DFT results

Within rev-vdW-DF2, an ordered monolayer of the sulfonic acid C10H5F17O3S (R-SO3H → RSO3* + ½ H2, R = 1H,1H,2H,2H-perfluorodecyl) on bare Co(0001) (3.17 molecules per nm², 1 per cell) (remark: not checked against measurements; uncertain by about 0.2 μB) is found to have a change in the ferromagnetic slab's spin magnetic moment on monolayer formation of 0.0 μB per molecule. Within rev-vdW-DF2, an ordered monolayer of the thiol C12H26S (R-SH → RS* + ½ H2, R = dodecyl) on bare Ni(111) (5.5 molecules per nm², 2 per cell) (remark: not checked against measurements; uncertain by about 0.2 μB; not fully relaxed) is found to have a change in the ferromagnetic slab's spin magnetic moment on monolayer formation of -0.3 μB per molecule.